First-principles data

2H-aluminum nitride, substitutional technetium on the aluminum site (Tc_Al), charge +2, spin 1, about C3v symmetry, nucleus: N with 4 Al at 1.88 to 1.96 Å, 2.92 Å from the atom with the most spin
functional: HSE06
smallest-magnitude principal value of the ¹⁴N hyperfine tensor: -0.37 MHz
¹⁴N HFC principal value Aii (second largest in magnitude): -0.65 MHz
principal ¹⁴N hyperfine coupling constant of largest magnitude: -0.65 MHz
core-polarization correction to the ¹⁴N Fermi-contact hyperfine coupling: 0.15 MHz